We ran ωB97M-V//r²SCAN+rVV10 with a CCSD(T) cluster correction on the reaction O-AlEt2* + OH → O-AlEt(OH)* + Et (ligand's substitution by a radical; following O-H* + AlEt3 → O-AlEt2* + C2H6; the grafted Al is bonded to one O and one OH of the surface) on hydroxylated α-cristobalite SiO<sub>2</sub>(101) with 4.9 single silanols per nm² (slab model with a 1.63 nm² lateral cell) (remark: not checked against measurements; the surface has already gained unpaired spins) and found that its activation barrier (from the adsorbed state) is 0.00 eV.